Calculated properties

Task: estimate the harmonic transition-state theory on r²SCAN+rVV10//rev-vdW-DF2 result for the bond-breaking step CH3CH(CH3)OH* → CH3CH(CH3)O* + H* on chlorine-precovered molybdenum (110), 8.0 Cl nm⁻² (slab area 1.12 × 10⁻¹⁴ cm² per cell) (remark: the same calculation in rev-vdW-DF2 missed its lab check on clean surfaces' barriers; any barrier to entering the layer is left out; may be too fast, as any rise to the separated fragments isn't counted).
Answer: log10 of the reactive sticking coefficient at 300 °C, neglecting site blocking by the layer -4.9

Task: estimate the harmonic transition-state theory on optB88-vdW//rev-vdW-DF2 result for the reaction Rh(acac)3* → Rh(acac)2* + acac* on Rh(111) precovered with 0.6 acac per nm² (1.57 nm² cell, acac: acetylacetonate) (remark: the same calculation in rev-vdW-DF2 missed its lab check on clean surfaces' barriers; any barrier to entering the layer is left out; an earlier saddle may be higher; may be too fast, as any rise to the separated fragments isn't counted).
Answer: log10 of the reactive sticking coefficient at 300 °C, neglecting site blocking by the layer -0.1

Q: What does harmonic transition-state theory on rev-vdW-DF2 give for the reaction (CH3)2NNH2* → N(CH3)2* + NH2* on Ru(0001) precovered with 1.3 dmbd per nm² (1.59 nm² cell, dmbd: 2,3-dimethylbutadiene) (remark: this method missed its lab check on clean surfaces' barriers; any barrier to entering the layer is left out; may be too fast, as any rise to the separated fragments isn't counted)?
A: The log10 of the reactive sticking coefficient at 300 °C, neglecting site blocking by the layer is 0.0.

Task: estimate the harmonic transition-state theory on RPBE//rev-vdW-DF2 result for the bond-breaking step Ir(CH2CHCH2)(CO)3* → Ir(CH2CHCH)(CO)3* + H* on oxygen-precovered iridium (211), 7.7 O nm⁻² (slab area 1.82 × 10⁻¹⁴ cm² per cell) (remark: a lower path, on which other bonds change too, may exist; the path may rise further; only an estimate, as no saddle converged; may be too fast, as any rise to the separated fragments isn't counted).
Answer: log10 of the reactive sticking coefficient at 300 °C, neglecting site blocking by the layer -21.8